Calculated properties

At the binary-encounter-Bethe (BEB) theory on G0W0 levels//ωB97X-D3(BJ) level, gaseous Nb(OMe)3 (name: trimethoxoniobium) (remark: not checked against measurements) shows a peak electron-impact total ionization cross section (TICS) of 21.3 Å² and an electron energy at the peak of the ionisation cross section of 75 eV.

At the binary-encounter-Bethe (BEB) theory on G0W0 levels//ωB97X-D3(BJ) level, gaseous Hf(OMe)4(PH3) (name: tetramethoxo(phosphine)hafnium) (remark: not checked against measurements) shows a peak electron-impact total ionization cross section (TICS) of 29.7 Å² and an electron energy at the peak of the ionisation cross section of 77 eV.